Computed values

| Crystal | Space group | Case | Theory | Remark | Result |
|---|---|---|---|---|---|
| OsSeS | R3 | (11-20) surface | r2SCAN | - | surface energy 1.58 J/m2 |
| B₂SO₆ | I4̄2m | - | r²SCAN+rVV10 | - | shear modulus 50 GPa; Young's modulus 112 GPa |
| Er₃NiRhSi₄ | P6̄ | - | r²SCAN+rVV10 | - | formation energy -0.93 eV/atom |
| RbNaTlGaF₆ | F4̄3m | - | r2SCAN | - | formation energy -2.86 eV/atom |
| FeGaAlSe₄ | I4̄ | neutral missing gallium atom, gallium-rich environment | r2SCAN | - | formation energy 2.69 eV |
| TiSiTe4 | Cmc21 | - | HSE06 | - | calculated least direct gap 0.97 eV; calculated band gap with spin-orbit coupling 0.78 eV |
| Ra4CuAsS3 | P63/mmc | - | HSE06 | - | calculated band gap 1.29 eV |
| CaAl2Te2S2 | R-3m | - | HSE06 | - | calculated least direct gap 3.31 eV; calculated band gap with spin-orbit coupling 2.94 eV |
| Pt₁₀Au₃Zn₃ | Pmma | - | r2SCAN | - | net magnetic moment 0.00 μB/atom |
| CrMn₄Si₂ | P4/nmm | - | r2SCAN | - | formation energy -0.24 eV/atom |
| Rb₄Nb₉O₁₆ | Cm | - | r2SCAN | - | shear modulus 64 GPa; Young's modulus 163 GPa |
| TbEr₃Br₆ | P2/m | - | r²SCAN+rVV10 | - | shear modulus 10 GPa; Young's modulus 26 GPa |
| In₄B₉N₁₃ | P3̄m1 | - | HSE06 | - | calculated least direct gap 1.15 eV; calculated band gap with spin-orbit coupling 1.15 eV |
| Sr₂LaN₂ | R3̄m | - | r²SCAN+rVV10 | - | volume 24.8 Å³/atom |
| Hg₃Hf₆N₄ | R3̄m | - | r2SCAN | - | volume 15.3 Å³/atom |
| KLuZrO4 | P-421m | - | r2SCAN | - | volume 14.9 Å³/atom |
| ScMg₃(100) | I4̄3m | - | r2SCAN | - | surface energy 0.87 J/m2 |
| ZrMnAl | Imma | - | r2SCAN | - | shear modulus 85 GPa; Young's modulus 194 GPa |
| BaTa₂O₆ (barium metatantalate) | P3̄1m | (101̄1) face | r2SCAN | - | ionization energy 7.26 eV |
| ZnHfO₃(0001) | R3̄ | - | the study of adsorption in HSE06+D4 (starting from r²SCAN's structures) | - | adsorption energy of F by HSE06+D4 2.48 eV |
| NiIn₆Hf(BO₃)₈ | R3̄ | - | HSE06 | - | calculated band gap 4.84 eV |
| HfTi₂Nb₂C₄As | R3̄m | - | r2SCAN | - | formation energy -0.93 eV/atom |
| BaPbTi₂O₆ | I4mm | - | the study of doping limits (r²SCAN, against HSE06's band edges) | - | p-type doping limit above the valence-band top 0.65 eV; n-type doping limit below the conduction-band bottom 0.40 eV |
| half-Heusler HfPdSn | F-43m | - | HSE06 | - | calculated least direct gap 1.76 eV; calculated band gap with spin-orbit coupling 0.58 eV |
| BaZrP2 | I4/mcm | - | r2SCAN | - | net magnetic moment 0.00 μB/atom |
| SnHPO₃ (tin(II) phosphite) | Cmce | - | r²SCAN+rVV10 | - | hole self-trapping energy 0.08 eV; depth of the self-trapped hole's level 0.40 eV |
| CsIr2Al9 | P6/mmm | - | r2SCAN | - | volume 19.8 Å³/atom |
| NaCa12BiSn4Te18 | P4/mmm | (110) surface | r2SCAN | - | ionization energy 4.23 eV |
| CuNiO₂(100) | C2/m | - | r²SCAN+U+rVV10 | - | ionization energy 5.36 eV |
| GdZr₇O₁₅F | Cm | - | r2SCAN | the magnetic order is undecided | largest atomic moment 6.84 μB; magnetisation 0.29 T; lead of parallel spins over the best other order -1 meV per magnetic atom |
| Ba4Zr2Nb10O17F2 | I4/mmm | (001) surface | r2SCAN | - | surface energy 0.12 J/m2 |
| KTaMo₂Se₆ | P6̄2m | neutral missing selenium atom | r²SCAN+rVV10 | - | change of the net moment by a vacancy 0.00 μB |